Computed values

Calculations on RuNb2O7 (space group P21212) with r²SCAN+rVV10 yield a formation energy from the elements of -2.4 eV/atom. With r²SCAN+rVV10, we obtain for CuMgNiCoSe4 (space group P21/m, monoclinic) a formation energy from the elements of -0.5 eV/atom.